Computed values

When the (001) facet of triclinic Bi$_3$RuNb$_{12}$O$_{36}$ (P1, triclinic) is calculated with DFT-r2SCAN, the surface energy σ is 0.90 J/m².
When MnGe2Se4 (C2/m) is calculated with r²SCAN+rVV10, the barrier height for layer gliding is 1.84 meV Å⁻².
We ran r²SCAN+rVV10 on monoclinic Sn$_{16}$(AsF$_3$)(BF$_4$)$_7$F$_{25}$ (Cm, monoclinic) and found that its magnetic moment per atom is 0.00 μB per atom.
We ran DFT-r2SCAN on Ti2NbC2 (C2/c) and found that its D$_{calc}$ is 5.63 g/cm^3, its energy relative to competing phases is 62 meV atom⁻¹, its atomisation energy per atom is 6.98 eV/atom and its density of states at the Fermi energy is 0.45 per eV per atom.